Calculations on NbRu2TiO8 [Cmmm] with r²SCAN yield a lattice constant a of 6.585 Å, a lattice constant b of 6.598 Å and a lattice constant c of 6.022 Å. Calculations on MgGaInO4 [R3m] with GGA-PBEsol yield a lattice constant a of 3.345 Å, a lattice constant c of 25.30 Å, a density of 5.542 g/cm³, a mean distance to the nearest neighbour of 1.988 Å and a shortest distance between two atoms of 1.928 Å. With GGA-PBEsol, we obtain for InAlSb2 [P3m1] a lattice constant a of 4.483 Å and a lattice constant c of 21.97 Å. With r²SCAN, we obtain for a 2D sheet of cobaltous bromide a lattice constant a of 3.740 Å, a mean distance to the nearest neighbour of 2.587 Å, a height between the outermost atoms of 2.852 Å and a mean distance from Co to its 6 nearest neighbours of 2.587 Å. Calculations on a substitutional Bi impurity at the Pb site (Bi_Pb) in CdPbSe2 [R-3m] (1 in 7) with GGA-PBEsol yield a lattice constant a of 4.152 Å, a lattice constant c of 20.27 Å, a mean distance from the doped site to its 6 nearest neighbours of 2.964 Å and a change in volume per atom of -0.120 %. Calculations on BaCuNiAs2 [I-4m2] with GGA-PBE yield a lattice constant a of 4.209 Å, a lattice constant c of 11.72 Å, a density of 6.545 g/cm³, a mean distance to the nearest neighbour of 2.628 Å and a shortest distance between two atoms of 2.425 Å. Calculations on Ge2SiC [P3m1] with GGA-PBEsol yield a lattice constant a of 3.495 Å, a lattice constant c of 12.05 Å, a density of 4.828 g/cm³, a mean distance to the nearest neighbour of 2.106 Å and a shortest distance between two atoms of 1.897 Å. With GGA-PBEsol, we obtain for Ga2AlSb3 [C2221] a lattice constant a of 6.127 Å, a lattice constant b of 18.38 Å, a lattice constant c of 6.127 Å, a density of 5.118 g/cm³, a mean distance to the nearest neighbour of 2.649 Å and a shortest distance between two atoms of 2.645 Å. Calculations on rhombohedral Sb2Te3 [R-3m] with PBE+D3(BJ) yield a lattice constant a of 4.279 Å and a lattice constant c of 30.08 Å. In experiments on Sb2Te3 (R-3m), a = 4.258, c = 30.516 Å (tellurantimony). With PBE+D3(BJ), we obtain for ordered PtS0.4Se1.6 [P-3m1] a lattice constant a of 3.735 Å and a lattice constant c of 23.84 Å. Calculations on InGa2N3 [P3m1] with GGA-PBEsol yield a lattice constant a of 3.290 Å and a lattice constant c of 8.130 Å. With GGA-PBEsol, we obtain for a substitutional Ge impurity at the Al site (Ge_Al) in wurtzite aluminium arsenide [P63mc] (1 in 24) a lattice constant a of 4.009 Å, a lattice constant c of 6.585 Å, a mean distance from the doped site to its 4 nearest neighbours of 2.520 Å and a change in volume per atom of 0.390 %. With GGA-PBEsol, we obtain for a substitutional Ga impurity at the Si site (Ga_Si) in ZnSiPAs [Cc] (1 in 8) a lattice constant a of 7.758 Å, a lattice constant b of 7.738 Å, a lattice constant c of 6.589 Å, a mean distance from the doped site to its 4 nearest neighbours of 2.380 Å and a change in volume per atom of 0.563 %. With GGA-PBE, we obtain for Cu2GaAlSe4 [I-4] a lattice constant a of 5.658 Å and a lattice constant c of 11.18 Å. With GGA-PBEsol, we obtain for P substituting for N (next to 3 Cr and 3 W) in W2MoCrN4 [P-3m1] (1 in 16) (remark: doubtful) a lattice constant a of 2.854 Å, a lattice constant c of 11.15 Å, a mean distance from the doped site to its 6 nearest neighbours of 2.283 Å and a change in volume per atom of 3.309 %. With rev-vdW-DF2, we obtain for ordered W0.5Mo0.5O3 [Pm] a lattice constant a of 3.842 Å, a lattice constant b of 3.740 Å, a lattice constant c of 7.290 Å, a density of 6.130 g/cm³, a mean distance to the nearest neighbour of 1.788 Å and a β of the conventional cell of 103.6 °. Calculations on TaBiS4 [Cm] with r2SCAN+D3(BJ) yield a lattice constant a of 12.31 Å, a lattice constant b of 3.515 Å and a lattice constant c of 6.587 Å. Calculations on a substitutional Al impurity at the Si site (Al_Si) (next to 4 Si) in ordered Si0.5Ge0.375Sn0.125 [P3m1] (6.25% Al) with r²SCAN yield a lattice constant a of 3.986 Å, a lattice constant c of 13.27 Å, a mean distance from the doped site to its 4 nearest neighbours of 2.438 Å and a change in volume per atom of 0.655 %. With GGA-PBEsol, we obtain for ordered Si2.5Ge1.5C [Cm] a lattice constant a of 11.67 Å, a lattice constant b of 3.525 Å, a lattice constant c of 8.882 Å, a density of 3.965 g/cm³, a mean distance to the nearest neighbour of 2.096 Å and a β of the conventional cell of 118.7 °. Calculations on Fe substituting for Co (site 1 of 2) in Co3NiSi8 [Pmmm] (1 in 6) with GGA-PBE yield a lattice constant a of 3.789 Å, a lattice constant b of 5.385 Å, a lattice constant c of 7.603 Å, a mean distance from the doped site to its 8 nearest neighbours of 2.314 Å and a change in volume per atom of 0.216 %. With GGA-PBE, we obtain for a substitutional Zn impurity at the Ni site (Zn_Ni) in AlNiAg [I4mm] (1 in 9) a lattice constant a of 3.032 Å, a lattice constant c of 9.378 Å, a mean distance from the doped site to its 4 nearest neighbours of 2.636 Å and a change in volume per atom of 1.346 %. Calculations on Bi2YLi3 [P-3m1] with GGA-PBE yield a lattice constant a of 4.654 Å and a lattice constant c of 7.287 Å. Calculations on ordered Zr0.25Ti0.75N [C2/m] with GGA-PBEsol yield a lattice constant a of 10.07 Å, a lattice constant b of 3.038 Å, a lattice constant c of 5.288 Å and a β of the conventional cell of 99.97 °. With GGA-PBEsol, we obtain for a substitutional Cu impurity at the Zn site (Cu_Zn) in ordered Mg0.75Zn0.25O [Pm-3m] (1 in 4) a lattice constant a of 4.224 Å, a mean distance from the doped site to its 6 nearest neighbours of 2.122 Å and a change in volume per atom of -0.313 %.